Calculated properties

orthorhombic IrRhTi6 (Cmmm, no. 65) by r²SCAN → unscreened intraband plasma energy 3.48 eV, smallest principal value of unscreened ħω_p 3.11 eV, first (lowest) plasmon energy 13.21 eV, quasi-static Q_LSPR (−ε_1/ε_2) at 633 nm 0.10, solar absorptance of an opaque sample 39 %, luminous transmittance of a 10 nm thick film 20 %
ScMgPt2 (P4/mmm) by r²SCAN → unscreened intraband plasma energy 5.76 eV, smallest principal value of unscreened ħω_p 2.38 eV, first (lowest) plasmon energy 12.41 eV, quasi-static Q_LSPR (−ε_1/ε_2) at 633 nm 0.30, solar absorptance of an opaque sample 35 %, luminous transmittance of a 10 nm thick film 25 %
cubic AuGaLaMg (F-43m, no. 216) by r²SCAN → unscreened intraband plasma energy 5.34 eV, first (lowest) plasmon energy 12.59 eV, quasi-static Q_LSPR (−ε_1/ε_2) at 633 nm 0.79, solar absorptance of an opaque sample 35 %, luminous transmittance of a 10 nm thick film 31 %, average imaginary part of the interband relative permittivity (800–2500 nm) 34
tetragonal BiGa5Zn (P4/mmm, no. 123) by r²SCAN → unscreened intraband plasma energy 8.59 eV, smallest principal value of unscreened ħω_p 8.18 eV, first (lowest) plasmon energy 13.62 eV, quasi-static Q_LSPR (−ε_1/ε_2) at 633 nm 2.0, solar absorptance of an opaque sample 13 %, luminous transmittance of a 10 nm thick film 11 %
hexagonal NdPtSn (P-62m, no. 189) by r²SCAN → unscreened intraband plasma energy 2.53 eV, smallest principal value of unscreened ħω_p 2.01 eV, first (lowest) plasmon energy 13.76 eV, solar absorptance of an opaque sample 48 %, luminous transmittance of a 10 nm thick film 23 %, width of the photon-energy range with hyperbolic dispersion 0.00 eV
tetragonal CuOPPa (P4/nmm, no. 129) by r²SCAN → unscreened intraband plasma energy 1.76 eV, smallest principal value of unscreened ħω_p 1.36 eV, first (lowest) plasmon energy 16.62 eV, solar absorptance of an opaque sample 58 %, luminous transmittance of a 10 nm thick film 25 %, width of the photon-energy range with hyperbolic dispersion 0.00 eV
tetragonal AgGa5Ti4 (P4/mmm, no. 123) by r²SCAN → unscreened intraband plasma energy 4.24 eV, smallest principal value of unscreened ħω_p 3.42 eV, first (lowest) plasmon energy 15.30 eV, solar absorptance of an opaque sample 46 %, luminous transmittance of a 10 nm thick film 25 %, width of the photon-energy range with hyperbolic dispersion 0.00 eV
monoclinic Ca2GaZn2 (C2/c, no. 15) by r²SCAN → unscreened intraband plasma energy 3.17 eV, smallest principal value of unscreened ħω_p 3.03 eV, first (lowest) plasmon energy 11.65 eV, quasi-static Q_LSPR (−ε_1/ε_2) at 633 nm 0.83, solar absorptance of an opaque sample 34 %, luminous transmittance of a 10 nm thick film 31 %
tetragonal Au4Cu2Sr (I4/mmm, no. 139) by r²SCAN → unscreened intraband plasma energy 5.33 eV, smallest principal value of unscreened ħω_p 4.94 eV, quasi-static Q_LSPR (−ε_1/ε_2) at 633 nm 0.89, solar absorptance of an opaque sample 34 %, luminous transmittance of a 10 nm thick film 32 %, width of the photon-energy range with hyperbolic dispersion 0.00 eV
alpha-Al11La3 by r²SCAN → unscreened intraband plasma energy 3.59 eV, smallest principal value of unscreened ħω_p 3.41 eV, first (lowest) plasmon energy 13.76 eV, quasi-static Q_LSPR (−ε_1/ε_2) at 633 nm 0.27, solar absorptance of an opaque sample 33 %, luminous transmittance of a 10 nm thick film 16 %
rhombohedral Ir8MgSr3 (R3m, no. 160) by r²SCAN → unscreened intraband plasma energy 2.85 eV, smallest principal value of unscreened ħω_p 2.50 eV, first (lowest) plasmon energy 21.80 eV, quasi-static Q_LSPR (−ε_1/ε_2) at 633 nm 0.48, solar absorptance of an opaque sample 32 %, luminous transmittance of a 10 nm thick film 15 %
rhombohedral Fe6InN2Zn (R-3m, no. 166) by r²SCAN → unscreened intraband plasma energy 2.27 eV, smallest principal value of unscreened ħω_p 1.86 eV, first (lowest) plasmon energy 14.96 eV, solar absorptance of an opaque sample 51 %, luminous transmittance of a 10 nm thick film 29 %, width of the photon-energy range with hyperbolic dispersion 0.00 eV
BiInS2 (C2/c) by r2SCAN+rVV10 → unscreened intraband plasma energy 4.59 eV, smallest principal value of unscreened ħω_p 0.59 eV, first (lowest) plasmon energy 16.61 eV, solar absorptance of an opaque sample 49 %, luminous transmittance of a 10 nm thick film 61 %, width of the photon-energy range with hyperbolic dispersion 1.64 eV
PtSbSe (P213) by r²SCAN → unscreened intraband plasma energy 3.33 eV, first (lowest) plasmon energy 19.17 eV, solar absorptance of an opaque sample 50 %, luminous transmittance of a 10 nm thick film 28 %, average imaginary part of the interband relative permittivity (800–2500 nm) 32
tetragonal Ni2S2Tl (I4/mmm, no. 139) by r²SCAN → unscreened intraband plasma energy 2.27 eV, smallest principal value of unscreened ħω_p 0.95 eV, solar absorptance of an opaque sample 62 %, luminous transmittance of a 10 nm thick film 42 %, average imaginary part of the interband relative permittivity (800–2500 nm) 14
monoclinic Ag5Al6 (C2/m, no. 12) by r²SCAN → unscreened intraband plasma energy 6.38 eV, smallest principal value of unscreened ħω_p 5.47 eV, first (lowest) plasmon energy 11.88 eV, quasi-static Q_LSPR (−ε_1/ε_2) at 633 nm 0.96, solar absorptance of an opaque sample 20 %, luminous transmittance of a 10 nm thick film 13 %